Simulation summary

## O on N's site in a stack of monoclinic HfO2(010) between TiN(001) electrodes with 7.5 more O per nm², electrode termination layer at interface 1, number of Ti neighbours = 5, sheet density 9.4×10¹³/cm²
HSE results
remark: one site in one model
QTAIM atomic charge of O: -1.35 e

## cubic BAs, Oᵢ
r²SCAN results
Bader charge of the O atom in charge state 0: -1.46 e

## O_N in the TiN(001)/m-ZrO₂(010)/TiN(001) stack, electrode termination layer at interface 1, number of Ti neighbours = 5, sheet density 9.2×10¹³/cm²
LAK results
remark: one site in one model
QTAIM atomic charge of O: -1.43 e

## O interstitial in an Pt(111)/amorphous SiO₂/Pt(111) stack, 3.9 angstrom beneath interface no. 1 within the electrode, 9.9×10¹³ per square centimetre
GGA-PBEsol results
remark: one site in one model
QTAIM atomic charge of O: -0.76 e

## interstitial O in a stack of amorphous Al2O3 between W(110) electrodes with 6.2 more O per nm², 3.3 Å inside the electrode from interface 1, 8.8×10¹³ per cm²
LAK results
remark: one site in one model; unstable Bader basins
QTAIM atomic charge of O: -1.36 e

## Al7BN8 (Cm), O on N's site, an ordered alloy, on the 2a site with 1 B + 3 Al neighbours at a mean 1.83 Å
r²SCAN results
remark: this charge state isn't settled; may be far off, from a poor partition
Bader charge of the O atom in charge state -1: -1.76 e

## zinc blende InSb (F4̄3m, cubic), Oᵢ
r2SCAN+rVV10 results
Bader charge of the O atom in charge state 0: -1.23 e

## O interstitial in a TaC(001)/monoclinic HfO₂(001)/TaC(001) stack, 3.9 angstrom beneath interface no. 2 within the electrode, 7.5×10¹³ per square centimetre
HSE results
remark: one site in one model
QTAIM atomic charge of O: -1.34 e

## GaN(101̄0) surface without adsorbates, neutral O atom on N's site, 1.32 nm² supercell
r2SCAN+rVV10 results
remark: the reference has a trapped carrier, so it depends on that one's depth
Bader charge of the O atom (in the top atomic layer): -1.33 e
Bader charge of the O atom (in the second atomic layer): -1.34 e
Bader charge of the O atom (in the fourth atomic layer): -1.35 e
Bader charge of the O atom (in the sixth atomic layer): -1.35 e

## TiN(111)/orthorhombic Hf₀.₅Zr₀.₅O₂/TiN(111) heterostructure with one N atom replaced by O, in the electrode, 1.2 Å from interface 1, coordinated by 6 Ti, 6.3×10¹³ cm⁻²
LAK results
remark: one site in one model
QTAIM atomic charge of O: -1.49 e

## interstitial O in a stack of amorphous Ta2O5 between TiN(001) electrodes with 5.2 more O per nm², 2.3 Å inside the electrode from interface 1, 8.6×10¹³ per cm²
GGA-PBEsol results
remark: one site in one model; the defect moves or rebonds away from this site
QTAIM atomic charge of O: -1.36 e

## an adatom of O on free-standing monolayer 1T-SnSe2
HSE results
remark: the same atoms are lower as another defect; such sites, shapes and spins missed their lab check
Bader charge on O (q = +1): -1.06 e
net spin magnetic moment (q = 0): 0.0 μ_B
nearest-neighbor O–Se distance in charge state 0: 1.73 angstrom
O height above the top atomic layer in charge state 0: 0.20 angstrom
Bader charge on O (q = 0): -1.11 e